First-principles data

Formula	Symmetry	Case	Method	Remark	Result
rhombohedral KNbO3	-	germanium at the niobium position (Ge_Nb), substitution level 1/7	r2SCAN	-	net magnetic moment of the simulation cell (spin only) 1 μ_B; highest spin moment of any atom 0.056 μ_B
rutile GeO2	P42/mnm	Nb substituting for Ge, 1 in 8	optB86b-vdW	-	net magnetic moment of the simulation cell (spin only) 0.969 μ_B; highest spin moment of any atom 0.688 μ_B
CaTiF5	C2/c	O substituting for F (site 1 of 3), 1 in 20	r2SCAN+rVV10	-	net magnetic moment of the simulation cell (spin only) 3 μ_B; highest spin moment of any atom 0.752 μ_B
tetragonal WO3	P-421m	palladium at the tungsten position (Pd_W), substitution level 1/8	PBEsol	doubtful: the moment doesn't fit the electron count, so bands are partly filled on this k-mesh	net magnetic moment of the simulation cell (spin only) 0.889 μ_B; highest spin moment of any atom 0.076 μ_B
CuGeO3	-	neutral germanium vacancy (V_Ge) in a sheet, 30-atom supercell	GAM	not the ground state	net magnetic moment of the simulation cell (spin only) 2 μ_B; highest spin moment of any atom 0.477 μ_B
K2PtI6	P4/mnc	Te substituting for I (5-fold site), 1 in 24	r2SCAN	-	net magnetic moment of the simulation cell (spin only) 1 μ_B; highest spin moment of any atom 0.426 μ_B
trigonal ordered Ga0.875Al0.125Se0.875S0.125	P3m1	germanium at the gallium position (Ge_Ga) (site 4 of 7), substitution level 1/21	LDA	doubtful	net magnetic moment of the simulation cell (spin only) 0.241 μ_B; highest spin moment of any atom 0.043 μ_B
Li2CoCrO4	P2/m	Ni substituting for Co, 1 in 8	PBEsol	doubtful: the moment doesn't fit the electron count, so bands are partly filled on this k-mesh	net magnetic moment of the simulation cell (spin only) 1.36 μ_B; highest spin moment of any atom 2.307 μ_B
rhombohedral ordered Ga0.375Al0.625P0.5As0.5	R3m	neutral arsenic vacancy (V_As) (next to 1 Al and 3 Ga), 48-atom supercell	r2SCAN	doubtful	net magnetic moment of the simulation cell (spin only) 1 μ_B; highest spin moment of any atom 0.121 μ_B
Sb2Te5	-	neutral antimony on the tellurium site (Sb_Te) (4-fold site) in a sheet, 35-atom supercell	r2SCAN	doubtful	net magnetic moment of the simulation cell (spin only) 1 μ_B
orthorhombic YCuSnS3	Ama2	cobalt at the copper position (Co_Cu), substitution level 1/6	GAM	-	net magnetic moment of the simulation cell (spin only) 2 μ_B; highest spin moment of any atom 1.830 μ_B
monoclinic Ba2HgO2Br2	C2/m	tellurium at the bromine position (Te_Br), substitution level 1/8	r2SCAN+rVV10	-	net magnetic moment of the simulation cell (spin only) 1 μ_B; highest spin moment of any atom 0.590 μ_B
double perovskite MgLa2GeO6	-	gadolinium at the lanthanum position (Gd_La), substitution level 1/6	r2SCAN	-	net magnetic moment of the simulation cell (spin only) 7 μ_B; highest spin moment of any atom 6.761 μ_B
monoclinic PdGeS3	C2/m	bismuth at the germanium position (Bi_Ge), substitution level 1/6	rVV10	-	net magnetic moment of the simulation cell (spin only) 1 μ_B; highest spin moment of any atom 0.226 μ_B
orthorhombic YScN2	Pmm2	neutral scandium vacancy (V_Sc) (site 2 of 4), 32-atom supercell	LDA	doubtful	net magnetic moment of the simulation cell (spin only) 0.002 μ_B; highest spin moment of any atom 0.000 μ_B
beta-HgS	F-43m	Co substituting for Hg, 1 in 16	AM05	-	net magnetic moment of the simulation cell (spin only) 3.015 μ_B; highest spin moment of any atom 2.155 μ_B
rhombohedral Al3B2N5	R3m	neutral nitrogen vacancy (V_N) (site 5 of 5), 40-atom supercell	rMS-RPBEl	-	net magnetic moment of the simulation cell (spin only) 1.001 μ_B; highest spin moment of any atom 0.093 μ_B
monoclinic Hf2MoO6	C2/m	vanadium at the hafnium position, dopant: V, 25%	EV93	doubtful: the moment doesn't fit the electron count, so bands are partly filled on this k-mesh	net magnetic moment of the simulation cell (spin only) 3.541 μ_B; highest spin moment of any atom 1.448 μ_B
monoclinic Tl5F3Br2	C2/m	sulfur at the bromine position (S_Br), dopant: S, 25%	PBEsol	doubtful: the moment doesn't fit the electron count, so bands are partly filled on this k-mesh	net magnetic moment of the simulation cell (spin only) 0.553 μ_B; highest spin moment of any atom 0.176 μ_B
stannite Cu2ZnGeS4	I-42m	tungsten at the germanium position (W_Ge), substitution level 1/4	r2SCAN+D3(BJ)-ATM	-	net magnetic moment of the simulation cell (spin only) 2 μ_B
monoclinic ordered MgSn0.5Si0.5N2	P21	neutral magnesium vacancy (V_Mg) (site 2 of 2), 32-atom supercell	LDA	-	net magnetic moment of the simulation cell (spin only) 2 μ_B; highest spin moment of any atom 0.653 μ_B
orthorhombic AlB2PAs2	Imm2	neutral arsenic vacancy (V_As), 30-atom supercell	WC	-	net magnetic moment of the simulation cell (spin only) 1 μ_B; highest spin moment of any atom 0.060 μ_B
monoclinic Ga2Ge2O7	P21/c	chromium at the germanium position (Cr_Ge), substitution level 1/8	PBEsol	-	net magnetic moment of the simulation cell (spin only) 2 μ_B
cotunnite HfO2	Pnma	gadolinium at the hafnium position (Gd_Hf), dopant: Gd, 12.5%	PBEsol	doubtful	net magnetic moment of the simulation cell (spin only) 6.387 μ_B; highest spin moment of any atom 6.794 μ_B
alpha-PbO2-type SnO2	Pbcn	tungsten at the tin position (W_Sn), substitution level 1/8	AM05	doubtful: the moment doesn't fit the electron count, so bands are partly filled on this k-mesh	net magnetic moment of the simulation cell (spin only) 1.622 μ_B; highest spin moment of any atom 1.253 μ_B
Sr8AuP5	I-4	neutral P vacancy (site 1 of 2), 28-atom cell	optB88-vdW	doubtful	net magnetic moment of the simulation cell (spin only) 0.001 μ_B; highest spin moment of any atom 0.000 μ_B
tetragonal Rb2MnF5	P4/mmm	neutral rubidium vacancy (V_Rb), 32-atom supercell	PBEsol	doubtful	net magnetic moment of the simulation cell (spin only) 0.001 μ_B; highest spin moment of any atom 3.039 μ_B
ilmenite-type ZnSnO3	R-3	cadmium at the tin position (Cd_Sn), dopant: Cd, 12.5%	r2SCAN	-	net magnetic moment of the simulation cell (spin only) 2 μ_B; highest spin moment of any atom 0.247 μ_B
β-InSe	-	Re dopant on a Se site, 25% Re doping	SCAN	doubtful	net magnetic moment of the simulation cell (spin only) 0.446 μ_B; highest spin moment of any atom 0.118 μ_B
trigonal ordered GaTe0.25S0.75	P3m1	neutral tellurium on the gallium site (Te_Ga) (site 4 of 4), 32-atom supercell	r2SCAN+D3(BJ)-ATM	doubtful: the moment doesn't fit the electron count, so bands are partly filled on this k-mesh	net magnetic moment of the simulation cell (spin only) 1.221 μ_B; highest spin moment of any atom 0.196 μ_B
triclinic NiV2F12	P-1	neutral vanadium vacancy (Vac_V), 45-atom supercell	DD-r2SCANH	doubtful: the run may have ended in a false, metastable or unconverged electronic or spin state	net magnetic moment of the simulation cell (spin only) 9 μ_B
orthorhombic FeVO4	Imma	arsenic at the oxygen position (As_O) (next to 1 V), substitution level 1/16	r2SCAN+rVV10	-	net magnetic moment of the simulation cell (spin only) 3 μ_B; highest spin moment of any atom 3.900 μ_B